r²SCAN + spin-orbit coupling predicts that tetragonal Rb₂HgSeBr₆ [I4/mmm] has a SOC-induced valence-band spin splitting of 0.00 meV, a linear-in-k valence-band spin-splitting parameter of 0.00 eV Å, a SOC-induced conduction-band spin splitting of 0.00 meV and a CB spin-splitting coefficient α of 0.00 eV Å.

r²SCAN + spin-orbit coupling gives trigonal TlPbYCl₆ [P-31c] a SOC-induced valence-band spin splitting of 0.00 meV, a linear-in-k valence-band spin-splitting parameter of 0.00 eV Å, a SOC-induced conduction-band spin splitting of 0.00 meV and a CB spin-splitting coefficient α of 0.00 eV Å.

r²SCAN + spin-orbit coupling gives monoclinic Ca₂Ag₃AsO₆ [C2/m] a SOC-induced valence-band spin splitting of 0.00 meV, a linear-in-k valence-band spin-splitting parameter of 0.00 eV Å, a SOC-induced conduction-band spin splitting of 0.00 meV and a CB spin-splitting coefficient α of 0.00 eV Å.

r²SCAN + spin-orbit coupling predicts that orthorhombic SrSi₂B₂O₈ [Pnma] has a SOC-induced valence-band spin splitting of 0.00 meV, a linear-in-k valence-band spin-splitting parameter of 0.00 eV Å, a SOC-induced conduction-band spin splitting of 0.00 meV and a CB spin-splitting coefficient α of 0.00 eV Å.

r²SCAN + spin-orbit coupling gives orthorhombic CsMnZr₆I₁₄ [Cmce] a SOC-induced valence-band spin splitting of 0.00 meV, a linear-in-k valence-band spin-splitting parameter of 0.00 eV Å, a SOC-induced conduction-band spin splitting of 0.00 meV and a CB spin-splitting coefficient α of 0.00 eV Å.

r²SCAN + spin-orbit coupling predicts that monoclinic Y₂CdCl₈ [C2/m] has a SOC-induced valence-band spin splitting of 0.00 meV, a linear-in-k valence-band spin-splitting parameter of 0.00 eV Å, a SOC-induced conduction-band spin splitting of 0.00 meV and a CB spin-splitting coefficient α of 0.00 eV Å.

r²SCAN + spin-orbit coupling gives monoclinic YScTe₃ [P2₁/m] a SOC-induced valence-band spin splitting of 0.00 meV, a linear-in-k valence-band spin-splitting parameter of 0.00 eV Å, a SOC-induced conduction-band spin splitting of 0.00 meV and a CB spin-splitting coefficient α of 0.00 eV Å.

r²SCAN + spin-orbit coupling gives Cs2PtCl4 [P4/mmm] a SOC-induced valence-band spin splitting of 0.00 meV, a linear-in-k valence-band spin-splitting parameter of 0.00 eV Å, a SOC-induced conduction-band spin splitting of 0.00 meV and a CB spin-splitting coefficient α of 0.00 eV Å.